First-principles data

When an O atom (bonded to 1 Ga and 3 Zn; 3.75 Å from the defect) at interstitial H (charge -1; as a hydroxyl; nearest metals Ga at 2.4 Å, Ga at 2.4 Å, Zn at 2.6 Å, Zn at 3.1 Å and Zn at 3.1 Å) in a-InGaZnO₄ is calculated with HSE06 on r2SCAN geometries (remark: such values missed their lab check; a learned potential made the glass; metals trap two of the electrons, and in HSE06 such forms are almost never as stable as charge +1; includes a lasting rearrangement of the glass), the electric quadrupole coupling constant C_Q of the O-17 nucleus is -2.59 MHz.